According to r2SCAN + SOC, hole carriers in CdO (R3m) (remark: The undoped crystal's own electrons and holes change the coefficient by 10 μV/K or more up to 10¹⁹ per cm³ at 300 K, up to 10²⁰ at 600 K and up to 10²⁰ at 900 K, and the second set's often at heavier doping and lower temperature too. Those values, of which some even have their sign reversed, hang on the gap, and on giving electrons and holes the same relaxation time. r2SCAN usually makes a gap too narrow. HSE06 gives these bands a gap of 1.05 eV) has a Seebeck coefficient at 600 K and a carrier concentration of 1e+18 cm⁻³ of -108 μV/K, a Seebeck coefficient at 600 K and a carrier concentration of 1e+19 cm⁻³ of -48 μV/K, a Seebeck coefficient at 600 K and a carrier concentration of 1e+20 cm⁻³ of 282 μV/K and a Seebeck coefficient at 600 K and a carrier concentration of 1e+21 cm⁻³ of 163 μV/K. According to DFT (r2SCAN), NaP$_{2}$ (C2/m) (600 K) has a κ-weighted median phonon group velocity for transport along the most conductive direction of 2.7 km s⁻¹ and a median relaxation time τ of the heat carriers in the direction of maximum thermal conductivity of 0.88 ps. At the DFT (r2SCAN) level, Cu$_{2}$O$_{2}$S$_{2}$Sr$_{2}$Zn (I4/mmm) shows a 298 K rms displacement ⟨u_c²⟩^(1/2) of oxygen atoms of 0.112 Å, a root-mean-square displacement of oxygen perpendicular to the c axis at 298 K of 0.079 Å, a 298 K rms displacement ⟨u_c²⟩^(1/2) of sulfur atoms of 0.102 Å and a root-mean-square displacement of sulfur perpendicular to the c axis at 298 K of 0.092 Å. According to r2SCAN+U and HSE06, Cr$_{2}$O$_{13}$P$_{4}$ (P2$_{1}$/c) has a max. polar LO freq. of 1350 cm^-1. At the r2SCAN+rVV10 level, Br$_{4}$C$_{6}$NaO$_{2}$ (P2$_{1}$/c) shows an average vibrational frequency of the sodium atoms of 166 cm^-1, an average vibrational frequency of the carbon atoms of 834 cm^-1, an average vibrational frequency of the oxygen atoms of 491 cm^-1 and an average vibrational frequency of the bromine atoms of 132 cm^-1. According to r2SCAN+rVV10, As$_{3}$Ga$_{2}$In (Cc) (300 K) has a phonon thermal conductivity along the a axis of 18 W/mK, a b-axis lattice thermal conductivity of 16 W/mK and a κ$_{L}$,c of 17 W/mK. According to DFT (r2SCAN), AlC$_{2}$Hf$_{4}$Sn (P$\bar{6}$m2) has a T$_{c}$ using a Morel–Anderson pseudopotential μ* of 0.10 of 0.00 K and a T$_{c}$ using a Morel–Anderson pseudopotential μ* of 0.16 of 0.00 K. According to DFT (r2SCAN), CoGeV (F$\bar{4}$3m) (300 K) has a frequency below which phonons contribute 50% of κ$_{L}$ of 110 cm^-1 and a frequency below which phonons contribute 90% of κ$_{L}$ of 243 cm^-1. At the DFT (r2SCAN) level, RhSb$_{3}$ (Im$\bar{3}$) shows an average vibrational frequency of the rhodium atoms of 185 cm^-1 and an average vibrational frequency of the antimony atoms of 139 cm^-1. At the r2SCAN+rVV10 level, ordered CdTe$_{0.25}$S$_{0.75}$ (R3m) (remark: may be too low, without LO-TO splitting) shows a largest phonon frequency in the Brillouin zone of 298 cm^-1. According to r2SCAN + SOC, hole carriers in AuBS$_{2}$ (C2/c) has a largest ratio of power factor to scattering time at 300 K of 8.1 ×10¹⁰ W/(m K² s), a largest ratio of power factor to scattering time at 600 K of 21 ×10¹⁰ W/(m K² s) and a largest ratio of power factor to scattering time at 900 K of 33 ×10¹⁰ W/(m K² s). According to r2SCAN and r2SCAN+rVV10, AlF$_{6}$InSn (Cm) (remark: signs depend on the cell's orientation) has a linear EO (Pockels) coefficient r$_{21}$ of -1.99 pm/V, a linear EO (Pockels) coefficient r$_{51}$ of 1.93 pm/V, a linear EO (Pockels) coefficient r$_{31}$ of -1.48 pm/V and a linear EO (Pockels) coefficient r$_{53}$ of 0.58 pm/V. According to r2SCAN + SOC, electrons as charge carriers in Li$_{6}$N$_{4}$W (P4$_{2}$/nmc) has a Seebeck coefficient at 300 K and a carrier concentration of 1e+18 cm⁻³ of -640 μV/K, a Seebeck coefficient at 300 K and a carrier concentration of 1e+19 cm⁻³ of -442 μV/K, a Seebeck coefficient at 300 K and a carrier concentration of 1e+20 cm⁻³ of -249 μV/K and a Seebeck coefficient at 300 K and a carrier concentration of 1e+21 cm⁻³ of -98 μV/K. At the r2SCAN+U level, F$_{6}$SrW (P$\bar{1}$) shows a lattice vibrational free energy at 50 K of 48 meV/atom, a lattice vibrational free energy at 100 K of 44 meV/atom, a lattice vibrational free energy at 200 K of 29 meV/atom, a lattice vibrational free energy at 298 K of 4 meV/atom, a lattice vibrational free energy at 600 K of -110 meV/atom and a lattice vibrational free energy at 1000 K of -320 meV/atom. At the r2SCAN + SOC level, InLaSe$_{2}$ (Amm2) (remark: The undoped crystal's own electrons and holes change the coefficient by 10 μV/K or more up to 10¹⁸ per cm³ at 300 K, up to 10¹⁹ at 600 K and up to 10²⁰ at 900 K, and the second set's often at heavier doping and lower temperature too. Those values hang on the gap, and on giving electrons and holes the same relaxation time. r2SCAN usually makes a gap too narrow. HSE06 gives these bands a gap of 0.32 eV) shows an intrinsic σ/τ along the a axis at 300 K of 0.074 ×10¹⁸ per Ω m s, an intrinsic σ/τ along the a axis at 600 K of 1.2 ×10¹⁸ per Ω m s, an intrinsic σ/τ along the a axis at 900 K of 4.0 ×10¹⁸ per Ω m s, a ratio of b-axis electrical conductivity to relaxation time at 300 K without doping of 0.060 ×10¹⁸ per Ω m s, a ratio of b-axis electrical conductivity to relaxation time at 600 K without doping of 1.1 ×10¹⁸ per Ω m s and a ratio of b-axis electrical conductivity to relaxation time at 900 K without doping of 3.6 ×10¹⁸ per Ω m s. According to r2SCAN+rVV10 and r2SCAN, Ag$_{2}$S$_{4}$W (P$\bar{4}$2m) has a Fröhlich polaron constant α of conduction electrons of 0.289, an electron-polaron binding energy E$_{b}$ of 12 meV, a polaron-renormalized electron effective mass of 1.3 m_e, a Fröhlich α (holes) of 0.262, an E$_{b}$ (hole polaron) of 10 meV and a polaron effective mass m$_{p}$* (holes) of 0.81 m_e. According to r2SCAN+U, MnO$_{6}$SbZn$_{2}$ (P1) has an average vibrational frequency of the zinc atoms of 176 cm^-1, an average vibrational frequency of the manganese atoms of 272 cm^-1, an average vibrational frequency of the antimony atoms of 237 cm^-1 and an average vibrational frequency of the oxygen atoms of 448 cm^-1. At the r2SCAN + SOC level, hole carriers in H$_{3}$O$_{8}$PRb$_{2}$Se (Pc) (remark: The holes are so heavy that they may hop rather than move in bands, which the calculation assumes) shows a Seebeck coefficient at 300 K and a carrier concentration of 1e+18 cm⁻³ of 732 μV/K, a Seebeck coefficient at 300 K and a carrier concentration of 1e+19 cm⁻³ of 534 μV/K, a Seebeck coefficient at 300 K and a carrier concentration of 1e+20 cm⁻³ of 335 μV/K and a Seebeck coefficient at 300 K and a carrier concentration of 1e+21 cm⁻³ of 137 μV/K. At the r2SCAN + SOC level, hole carriers in BaO$_{6}$PbSi$_{2}$ (Cmcm) shows a largest ratio of power factor to scattering time at 300 K of 12 ×10¹⁰ W/(m K² s), a largest ratio of power factor to scattering time at 600 K of 24 ×10¹⁰ W/(m K² s) and a largest ratio of power factor to scattering time at 900 K of 29 ×10¹⁰ W/(m K² s). At the DFT (r2SCAN) level, Al$_{9}$Rh$_{2}$ (P2$_{1}$/c) (300 K) shows a phonon frequency below which 50% of the heat is carried for a grain size of 100 nm of 74 cm^-1 and a phonon frequency below which 90% of the heat is carried for a grain size of 100 nm of 166 cm^-1. According to r2SCAN and r2SCAN+rVV10, AgInP$_{2}$Se$_{6}$ (P$\bar{3}$1c) has an ε(0) of 12.9. According to HSE06 + SOC, holes in LiBaZr2F11 (I4/m) (remark: The holes are so heavy that they may hop rather than move in bands, which the calculation assumes) has a Seebeck coefficient at 900 K and a carrier concentration of 1e+18 cm⁻³ of 825 μV/K, a Seebeck coefficient at 900 K and a carrier concentration of 1e+19 cm⁻³ of 627 μV/K, a Seebeck coefficient at 900 K and a carrier concentration of 1e+20 cm⁻³ of 428 μV/K and a Seebeck coefficient at 900 K and a carrier concentration of 1e+21 cm⁻³ of 231 μV/K. At the DFT (r2SCAN) level, Cu2AuInS4 (I-42m) shows a largest phonon frequency in the Brillouin zone of 325 cm^-1, a phonon band center of 183 cm^-1, a Debye temperature from the mean lattice vibrational frequency of 351 K, a largest gap in the vibrational density of states (VDOS) of 80 cm^-1, a zero-point vibrational energy (ZPVE) of 34.0 meV/atom and a gravimetric heat capacity at constant volume (298 K) of 0.324 kJ/(kg K). According to DFT (r2SCAN), H$_{2}$O$_{6}$STh (Pnma) has a largest phonon frequency in the Brillouin zone of 3738 cm^-1, a frequency of the highest longitudinal optical (LO) mode at the Γ point of 3738 cm^-1, a phonon band center of 676 cm^-1, a Debye temperature from the mean lattice vibrational frequency of 1297 K, a largest gap in the vibrational density of states (VDOS) of 2489 cm^-1 and a zero-point vibrational energy (ZPVE) of 125.7 meV/atom.